Computed values

According to DFT-r2SCAN, CuLuO₂ (space group P6₃/mmc) (remark: without LO-TO splitting) has a highest-frequency Γ mode without LO–TO splitting of 743 cm^-1.

According to r²SCAN+U and HSE06, FeK₂F₅ (space group C2/m) has an ε(0) of 7.

At the DFT-r2SCAN level, AgYSeS (space group Cmm2) shows a u_rms(Ag) along a at 298 K of 0.130 Å, an Ag rms displacement from equilibrium along b, ⟨u_b²⟩^(1/2), at 298 K of 0.134 Å, an rms vibrational amplitude of silver in the c direction at 298 K of 0.194 Å, a u_rms(Y) along a at 298 K of 0.098 Å, an Y rms displacement from equilibrium along b, ⟨u_b²⟩^(1/2), at 298 K of 0.095 Å and an rms vibrational amplitude of yttrium in the c direction at 298 K of 0.093 Å.

At the DFT-r2SCAN level, InZn₂PN₄ (space group Pmn2₁) shows a max. EO coefficient r_ij of 0.69 pm/V, a (n³r)_max of 8.95 pm/V and a maximum n³r/ε with ε along the applied field of 0.79 pm/V.

According to r²SCAN with spin–orbit coupling, free carriers (electrons) in NiSrC₂ (space group Amm2) (remark: The undoped crystal's own electrons and holes change the coefficient by 10 μV/K or more up to 10¹⁹ per cm³ at 300 K, up to 10²⁰ at 600 K and up to 10²⁰ at 900 K, and the second set's often at heavier doping and lower temperature too. Those values hang on the gap, and on giving electrons and holes the same relaxation time. r2SCAN usually makes a gap too narrow. HSE06 gives these bands a gap of 0.51 eV) has a maximum PF/τ at 300 K of 13 ×10¹⁰ W/(m K² s), a maximum PF/τ at 600 K of 34 ×10¹⁰ W/(m K² s) and a maximum PF/τ at 900 K of 51 ×10¹⁰ W/(m K² s).

At the HSE06 with spin–orbit coupling level, CaSr₂PN (space group P4/mmm) shows a number density of carriers of each sign without doping at 600 K of 6.9e+14 per cm³ and a number density of carriers of each sign without doping at 900 K of 4.6e+16 per cm³.

At the HSE06 with spin–orbit coupling level, holes in alpha-Ta2C (space group P-3m1) shows a thermoelectric power at 300 K and a carrier density of 1e+18 cm⁻³ of -33 uV/K, a thermoelectric power at 300 K and a carrier density of 1e+19 cm⁻³ of -33 uV/K, a thermoelectric power at 300 K and a carrier density of 1e+20 cm⁻³ of -34 uV/K and a thermoelectric power at 300 K and a carrier density of 1e+21 cm⁻³ of -38 uV/K.

At the DFT-r2SCAN level, Sm2ZrS5 (space group Pnma) (at 600 K) shows a lattice thermal conductivity along the a axis of 1.2 W/(m K), a b-axis lattice thermal conductivity of 1.9 W/(m K) and a lattice thermal conductivity κ_l in the c direction of 1.6 W/(m K).

At the DFT-r2SCAN level, SrSi7N10 (space group Pc) (at 600 K) shows a force from third-order IFCs as % of that from second-order IFCs at classical thermal displacements of 16, a 100 × τ_4ph⁻¹/τ_total⁻¹ for heat-carrying modes of 12 and an off-diagonal contribution to lattice thermal conductivity in percent of 40.

At the r²SCAN+rVV10 level, IO₂F (space group P2₁2₁2₁) shows a high-frequency edge of the phonon DOS of 856 cm^-1, a highest longitudinal-optic mode frequency at the Brillouin zone centre of 856 cm^-1, a DOS-weighted average phonon frequency ω_av of 324 cm^-1, a Debye temperature from the mean lattice vibrational frequency of 621 K, a max. phononic bandgap width of 90 cm^-1 and a phonon zero-point energy E_ZP of 60.2 meV per atom.

According to r²SCAN with spin–orbit coupling, PtCuAsS₂ (space group Cmc2₁) (remark: The undoped crystal's own electrons and holes change the coefficient by 10 μV/K or more up to 10²⁰ per cm³ at 300 K, up to 10²⁰ at 600 K and up to 10²¹ at 900 K, and the second set's often at heavier doping and lower temperature too. Those values, of which some even have their sign reversed, hang on the overlap, and on giving electrons and holes the same relaxation time. r2SCAN can close a real gap. HSE06 gives these bands a gap of 0.43 eV) has an intrinsic a-axis thermopower at 300 K of 5 uV/K, an intrinsic a-axis thermopower at 600 K of -8 uV/K, an intrinsic a-axis thermopower at 900 K of -24 uV/K, an undoped thermopower at 300 K with ∇T along b of -58 uV/K, an undoped thermopower at 600 K with ∇T along b of -81 uV/K and an undoped thermopower at 900 K with ∇T along b of -71 uV/K.

At the DFT-r2SCAN level, Sc₂Y₂O (space group P4/mmm) shows an electrical resistivity at 300 K of 59 μΩ cm.

At the DFT-r2SCAN level, wurtz-stannite CdLi₂SiS₄ (at 300 K) shows a 50% quantile of the κ_L-weighted phonon frequency distribution of 33 cm^-1 and a 90% quantile of the κ_L-weighted phonon frequency distribution of 101 cm^-1.

At the HSE06 with spin–orbit coupling level, valence-band holes in WMg₃N₄ (space group Pmn2₁) shows a thermoelectric power at 600 K and a carrier density of 1e+18 cm⁻³ of 791 uV/K, a thermoelectric power at 600 K and a carrier density of 1e+19 cm⁻³ of 593 uV/K, a thermoelectric power at 600 K and a carrier density of 1e+20 cm⁻³ of 396 uV/K and a thermoelectric power at 600 K and a carrier density of 1e+21 cm⁻³ of 208 uV/K.

At the r²SCAN with spin–orbit coupling level, holes in wurtzite BeSe (space group P63mc) shows a thermoelectric power at 600 K and a carrier density of 1e+18 cm⁻³ of 562 uV/K, a thermoelectric power at 600 K and a carrier density of 1e+19 cm⁻³ of 367 uV/K, a thermoelectric power at 600 K and a carrier density of 1e+20 cm⁻³ of 194 uV/K and a thermoelectric power at 600 K and a carrier density of 1e+21 cm⁻³ of 69 uV/K.

According to r²SCAN+U, AlGaMnO₄ (space group Cmcm) has a mean phonon frequency ⟨ω⟩ for Mn atoms of 189 cm^-1, a mean phonon frequency ⟨ω⟩ for Ga atoms of 243 cm^-1, a mean phonon frequency ⟨ω⟩ for Al atoms of 464 cm^-1 and a mean phonon frequency ⟨ω⟩ for O atoms of 470 cm^-1.